DFT results

Crystal; Symmetry; Functional; Result
Ca5BC4Cl3; Cmcm; r2SCAN meta-GGA; "effective electron mass in the c direction 0.42 m₀; electron effective mass along [100] 0.88 m₀; electron effective mass me* along the b direction 11 m₀"
RbTbO2; R-3m; r2SCAN meta-GGA; "effective mass of conduction electrons within the a–b plane 0.57 m₀; effective electron mass in the c direction 0.63 m₀"
BaCuPuSe3; Cmcm; r2SCAN+rVV10; "effective electron mass in the c direction 2.4 m₀; electron effective mass along [100] 9.7 m₀"
MnHPO3; P21/c; r2SCAN+U; "me* at 7° from a 2.9 m₀; electron effective mass me* along the b direction 9.1 m₀; electron effective mass in a direction tilted 7 degrees from the perpendicular to the ab plane 9.3 m₀"